DFT results

According to HSE06 with spin–orbit coupling, TaScS4 in P2/m has a Seebeck coefficient along the maximum-conductivity direction at zero doping and T = 600 K of -541 μV K⁻¹, a Seebeck coefficient along the maximum-conductivity direction at zero doping and T = 900 K of -381 μV K⁻¹, a S (undoped, second-best conducting axis, 600 K) of 677 μV K⁻¹, a S (undoped, second-best conducting axis, 900 K) of 522 μV K⁻¹, a Seebeck coefficient α without doping (third most conductive axis, T = 600 K) of 586 μV K⁻¹ and a Seebeck coefficient α without doping (third most conductive axis, T = 900 K) of 529 μV K⁻¹.